DFT results

Within r2SCAN, Y3IrIn3Ge2 (yttrium iridium indium germanide) in P-62m is found to have a CIELAB lightness of 76, an a* value of 2, a CIE b* of -1 and a C* (CIELAB color) of 3.

Sc4InN2S in P-6m2 was studied in r2SCAN, where its CIELAB lightness equals 69, its a* value equals 1, its CIE b* equals 3 and its C* (CIELAB color) equals 3.

Within r2SCAN, SrCoZn intermetallic in Imma is found to have a CIELAB lightness of 79, an a* value of 0.00, a CIE b* of 0.00 and a C* (CIELAB color) of 0.00.

Within r2SCAN, Pt3ZnSi5 (platinum zinc silicide) in C2/c is found to have a CIELAB lightness of 71, an a* value of 5, a CIE b* of 9 and a C* (CIELAB color) of 10.

Hf2V3Pt intermetallic in R-3m was studied in r2SCAN, where its CIELAB lightness equals 84, its a* value equals -3, its CIE b* equals 7 and its C* (CIELAB color) equals 8.

BaSrPd2In4 in Amm2 was studied in r2SCAN, where its CIELAB lightness equals 77, its a* value equals -1, its CIE b* equals -1 and its C* (CIELAB color) equals 1.

Within r2SCAN, La3MgSn12 intermetallic in P4/mmm is found to have a CIELAB lightness of 89, an a* value of 0.00, a CIE b* of 4 and a C* (CIELAB color) of 4.

Within r2SCAN, CaLaIr intermetallic in Pnma is found to have a CIELAB lightness of 72, an a* value of -5, a CIE b* of -1 and a C* (CIELAB color) of 5.

Within r2SCAN, Pd4AuAl in C2/m is found to have a CIELAB lightness of 81, an a* value of 1, a CIE b* of 5 and a C* (CIELAB color) of 5.

Y2MgGa3 intermetallic in Fmmm was studied in r2SCAN, where its CIELAB lightness equals 78, its a* value equals 0.00, its CIE b* equals -1 and its C* (CIELAB color) equals 1.

Ca2Ni intermetallic in C2/m was studied in r²SCAN+rVV10, where its CIELAB lightness equals 80, its a* value equals -1, its CIE b* equals 0.00 and its C* (CIELAB color) equals 1.

MgPd3Al6 intermetallic in P21/m was studied in r2SCAN, where its CIELAB lightness equals 80, its a* value equals 1, its CIE b* equals 1 and its C* (CIELAB color) equals 1.